Task: estimate the DFT (PBEsol) result for the Ta_{W}–N_{Se} complex in 2H-WSe2 in P6_3/mmc (2H, expt. lattice constants, q = 0, Cs defect symmetry).
Answer: average N–W bond length over 2 bonds to the defect N 1.989 Å